We ran r2SCAN meta-GGA on an O atom (bonded to 3 In and 1 Ga; 2.81 Å from the defect) at interstitial H (charge -1; as H on metal; nearest metals Zn at 1.6 Å, Zn at 1.7 Å, Ga at 3.1 Å, In at 3.3 Å and In at 3.3 Å) in amorphous In-Ga-Zn-O (In:Ga:Zn = 3:1:2) (remark: such values missed their lab check; a learned potential made the glass; usually not the lowest form at this charge) and found that its NQCC C_Q for ¹⁷O is 3.80 MHz and its ηQ is 0.47. When an O atom (bonded to 1 In, 1 Ga and 1 Zn at 1.82 to 2.11 Å) in InGaZnO4 (amorphous) (quenched structure 1, no defects) is calculated with HSE06 on r2SCAN geometries (remark: such values missed their lab check; a learned potential made the glass), the NQCC C_Q for ¹⁷O is 4.31 MHz. When an O atom (bonded to 1 In, 1 Ga and 1 Zn; to 1 In, 1 Ga and 2 Zn without the defect; 3.61 Å from the defect) at an O vacancy holding one H (charge -1; as H on metal; the missing O was bonded to 1 In, 1 Ga and 1 Zn; nearest metals In at 2.0 Å, Zn at 2.1 Å, Ga at 2.6 Å, Ga at 3.2 Å and Zn at 3.5 Å) in amorphous In-Ga-Zn-O (In:Ga:Zn = 1:2:1) is calculated with LAK on r2SCAN geometries (remark: such values missed their lab check; a learned potential made the glass; metals trap two of the electrons, and in HSE06 such forms are almost never as stable as charge +1; includes a lasting rearrangement of the glass), the NQCC C_Q for ¹⁷O is 2.36 MHz. We ran LAK on r2SCAN geometries on an O atom (bonded to 1 In, 1 Ga and 1 Zn; 2.53 Å from the defect) at an O vacancy holding two H (charge +2; as one H on metal and a hydroxyl; the missing O was bonded to 2 In and 1 Zn; nearest metals In at 1.9 Å, Zn at 2.3 Å, In at 2.6 Å, Ga at 2.9 Å and Ga at 3.3 Å) in amorphous In-Ga-Zn-O (In:Ga:Zn = 3:2:1) (remark: such values missed their lab check; a learned potential made the glass) and found that its NQCC C_Q for ¹⁷O is 5.12 MHz. When an O atom (bonded to 3 In and 1 Ga; 2.96 Å from the defect) at an O vacancy holding one H (charge +1; as H on metal; the missing O was bonded to 3 In and 1 Zn; nearest metals Zn at 1.9 Å, In at 2.2 Å, In at 2.3 Å, In at 2.7 Å and Zn at 3.6 Å) in amorphous In-Ga-Zn-O (In:Ga:Zn = 1:1:2) is calculated with r2SCAN meta-GGA (remark: such values missed their lab check; a learned potential made the glass; includes a lasting rearrangement of the glass), the NQCC C_Q for ¹⁷O is 2.00 MHz and the ηQ is 0.73. We ran LAK on r2SCAN geometries on an O atom (bonded to 4 Zn; 3.73 Å from the defect) at interstitial H (charge +1; as a hydroxyl; nearest metals Zn at 2.4 Å, Zn at 2.5 Å, Zn at 2.5 Å, Zn at 2.6 Å and Zn at 2.7 Å) in amorphous In-Zn mixed oxide with a molar In-to-Zn ratio of 1:5 (remark: such values missed their lab check; a learned potential made the glass; includes a lasting rearrangement of the glass) and found that its NQCC C_Q for ¹⁷O is -2.10 MHz. We ran LAK on r2SCAN geometries on an O atom (bonded to 2 In and 1 Ga; 3.38 Å from the defect) at an O vacancy holding one H (charge +1; as H on metal; the missing O was bonded to 2 In and 1 Ga; nearest metals Ga at 1.8 Å, In at 2.6 Å, In at 2.6 Å, Ga at 2.9 Å and In at 3.6 Å) in amorphous In-Ga mixed oxide with a molar In-to-Ga ratio of 3:1 (remark: such values missed their lab check; a learned potential made the glass) and found that its NQCC C_Q for ¹⁷O is 4.95 MHz. When an O atom (bonded to 2 Ga and 1 Zn; 3.60 Å from the defect) at interstitial H (charge +1; as a hydroxyl; nearest metals Ga at 2.4 Å, Ga at 2.4 Å, Ga at 2.9 Å, Ga at 3.1 Å and Ga at 3.7 Å) in amorphous Ga-Zn oxide (Ga:Zn = 1:1) is calculated with r2SCAN meta-GGA (remark: such values missed their lab check; a learned potential made the glass), the NQCC C_Q for ¹⁷O is 6.60 MHz and the ηQ is 0.40. We ran LAK on r2SCAN geometries on an O atom (bonded to 2 In and 2 Zn; 2.93 Å from the defect) at interstitial H (charge -1; as H on metal; nearest metals Zn at 1.6 Å, In at 2.0 Å, In at 2.4 Å, Zn at 2.8 Å and Ga at 3.7 Å) in amorphous In-Ga-Zn oxide (In:Ga:Zn = 2:1:1) (remark: such values missed their lab check; a learned potential made the glass; usually not the lowest form at this charge; includes a lasting rearrangement of the glass) and found that its NQCC C_Q for ¹⁷O is -1.43 MHz. When an O atom (bonded to 2 In, 1 Ga and 1 Zn; 3.22 Å from the defect) at interstitial H (charge +1; as a hydroxyl; nearest metals Zn at 2.3 Å, Zn at 2.4 Å, In at 2.7 Å, In at 2.8 Å and Ga at 2.9 Å) in amorphous In-Ga-Zn-O (In:Ga:Zn = 4:2:3) is calculated with LAK on r2SCAN geometries (remark: such values missed their lab check; a learned potential made the glass; the structure isn't a minimum in HSE06; includes a lasting rearrangement of the glass), the NQCC C_Q for ¹⁷O is 1.80 MHz. When an O atom (bonded to 2 In and 2 Zn; 2.81 Å from the defect) at interstitial H (charge +1; as a hydroxyl; nearest metals In at 2.5 Å, In at 2.6 Å, In at 2.9 Å, In at 3.2 Å and Zn at 3.2 Å) in amorphous In-Zn mixed oxide with a molar In-to-Zn ratio of 1:1 is calculated with r2SCAN meta-GGA (remark: such values missed their lab check; a learned potential made the glass; includes a lasting rearrangement of the glass), the NQCC C_Q for ¹⁷O is -2.08 MHz and the ηQ is 0.74. When an O atom (bonded to 3 In and 1 Zn; 3.94 Å from the defect) at interstitial H (charge -1; as a hydroxyl; nearest metals Zn at 2.4 Å, Zn at 2.5 Å, Zn at 2.8 Å, In at 2.9 Å and Ga at 2.9 Å) in amorphous In-Ga-Zn oxide (In:Ga:Zn = 1:3:2) is calculated with LAK on r2SCAN geometries (remark: such values missed their lab check; a learned potential made the glass; metals trap two of the electrons, and in HSE06 such forms are almost never as stable as charge +1), the NQCC C_Q for ¹⁷O is 2.82 MHz. We ran LAK on r2SCAN geometries on an O atom (bonded to 3 In; 2.56 Å from the defect) at interstitial H (charge -1; as a hydroxyl; nearest metals In at 2.4 Å, In at 2.5 Å, In at 2.8 Å, In at 2.9 Å and In at 2.9 Å) in amorphous In-Ga-Zn-O (In:Ga:Zn = 4:1:1) (remark: such values missed their lab check; a learned potential made the glass; it may ionize in a larger cell; metals trap two of the electrons, and in HSE06 such forms are almost never as stable as charge +1; includes a lasting rearrangement of the glass) and found that its NQCC C_Q for ¹⁷O is 4.23 MHz. When an O atom (bonded to 2 In and 2 Zn; 2.14 Å from the defect) at interstitial H (charge +1; as a hydroxyl; nearest metals Zn at 2.3 Å, In at 2.4 Å, In at 2.5 Å, Zn at 2.6 Å and In at 3.0 Å) in amorphous In-Ga-Zn-O (In:Ga:Zn = 5:1:6) is calculated with HSE06 on r2SCAN geometries (remark: such values missed their lab check; a learned potential made the glass), the NQCC C_Q for ¹⁷O is 2.65 MHz. When an O atom (bonded to 3 Ga; 2.66 Å from the defect) at an O vacancy holding one H (charge -1; as H on metal; the missing O was bonded to 3 Ga; nearest metals Ga at 1.3 Å, Ga at 2.0 Å, Ga at 2.4 Å, Ga at 3.0 Å and Ga at 3.5 Å) in amorphous Ga-Zn mixed oxide with a molar Ga-to-Zn ratio of 5:1 is calculated with HSE06 on r2SCAN geometries (remark: such values missed their lab check; a learned potential made the glass; metals trap two of the electrons, and in HSE06 such forms are almost never as stable as charge +1), the NQCC C_Q for ¹⁷O is 5.92 MHz. When an O atom (bonded to 2 Ga and 1 Zn at 1.80 to 1.99 Å) in amorphous In-Ga-Zn oxide (In:Ga:Zn = 1:4:1) (defect-free, quenched sample 1) is calculated with LAK on r2SCAN geometries (remark: such values missed their lab check; a learned potential made the glass), the NQCC C_Q for ¹⁷O is 4.48 MHz. We ran r2SCAN meta-GGA on an O atom (bonded to 3 In; 3.55 Å from the defect) at an O vacancy (charge 0; the missing O was bonded to 3 In; nearest metals In at 1.9 Å, In at 2.5 Å, In at 2.5 Å, In at 3.1 Å and In at 3.3 Å) in amorphous In-Zn mixed oxide with a molar In-to-Zn ratio of 5:1 (remark: such values missed their lab check; a learned potential made the glass; it may ionize in a larger cell) and found that its NQCC C_Q for ¹⁷O is 3.73 MHz and its ηQ is 0.84. When an O atom (bonded to 2 Ga and 1 Zn; 3.54 Å from the defect) at an O vacancy (charge +2; the missing O was bonded to 1 Ga and 2 Zn; nearest metals Zn at 2.1 Å, Ga at 2.5 Å, Zn at 2.5 Å, Ga at 2.6 Å and Ga at 3.7 Å) in amorphous Ga-Zn mixed oxide with a molar Ga-to-Zn ratio of 1:2 is calculated with LAK on r2SCAN geometries (remark: such values missed their lab check; a learned potential made the glass), the NQCC C_Q for ¹⁷O is 4.54 MHz. We ran r2SCAN meta-GGA on an O atom (bonded to 1 In and 2 Ga; 3.31 Å from the defect) at an O vacancy holding one H (charge +1; as H on metal; the missing O was bonded to 3 In; nearest metals In at 2.0 Å, In at 2.2 Å, In at 2.5 Å, Ga at 3.4 Å and In at 3.4 Å) in amorphous In-Ga mixed oxide with a molar In-to-Ga ratio of 1:1 (remark: such values missed their lab check; a learned potential made the glass) and found that its NQCC C_Q for ¹⁷O is 5.21 MHz and its ηQ is 0.28. We ran HSE06 on r2SCAN geometries on an O atom (bonded to 2 In and 2 Zn at 1.92 to 2.43 Å) in amorphous In-Ga-Zn-O (In:Ga:Zn = 10:1:1) (quenched structure 2, no defects) (remark: such values missed their lab check; a learned potential made the glass) and found that its NQCC C_Q for ¹⁷O is 3.20 MHz. We ran r2SCAN meta-GGA on an O atom (bonded to 4 In at 2.06 to 2.52 Å) in In2O3 (amorphous) (quenched structure 4, no defects) (remark: such values missed their lab check; a learned potential made the glass; the sign means little, as η is near 1) and found that its NQCC C_Q for ¹⁷O is 3.37 MHz and its ηQ is 0.93. When an O atom (bonded to 3 In; 3.32 Å from the defect) at an O vacancy holding one H (charge -1; as H on metal; the missing O was bonded to 3 In; nearest metals In at 2.0 Å, In at 2.0 Å, In at 2.2 Å, In at 3.3 Å and In at 3.8 Å) in amorphous In-Zn mixed oxide with a molar In-to-Zn ratio of 2:1 is calculated with r2SCAN meta-GGA (remark: such values missed their lab check; a learned potential made the glass; the structure isn't a minimum in HSE06; it may ionize in a larger cell; metals trap two of the electrons, and in HSE06 such forms are almost never as stable as charge +1; includes a lasting rearrangement of the glass), the NQCC C_Q for ¹⁷O is 4.94 MHz and the ηQ is 0.89. We ran HSE06 on r2SCAN geometries on an O atom (bonded to 1 In and 2 Ga; 2.80 Å from the defect) at interstitial H (charge -1; as H on metal; nearest metals Zn at 1.8 Å, In at 1.8 Å, Ga at 2.5 Å, Ga at 3.1 Å and In at 3.2 Å) in amorphous In-Ga-Zn-O (In:Ga:Zn = 2:2:1) (remark: such values missed their lab check; a learned potential made the glass; usually not the lowest form at this charge) and found that its NQCC C_Q for ¹⁷O is 5.91 MHz. When an O atom (bonded to 1 In and 2 Zn; to 2 In and 2 Zn without the defect; 1.59 Å from the defect) at interstitial H (charge -1; as a hydroxyl; nearest metals In at 2.6 Å, Zn at 2.7 Å, In at 2.8 Å, Zn at 2.8 Å and Zn at 2.9 Å) in amorphous In-Zn oxide (In:Zn = 1:2) is calculated with r2SCAN meta-GGA (remark: such values missed their lab check; a learned potential made the glass; metals trap two of the electrons, and in HSE06 such forms are almost never as stable as charge +1; includes a lasting rearrangement of the glass), the NQCC C_Q for ¹⁷O is -2.78 MHz and the ηQ is 0.81.